compound & space group & case & method & mean initial-state E_B(Mn 2p3/2) [eV] & span of 2p3/2 core-level energies over all manganese sites without final-state effects [eV] \\
\hline
MoMn4C2 & No. 15 & element: Mn & r2SCAN, initial state alone & 638.37 & 0.13 \\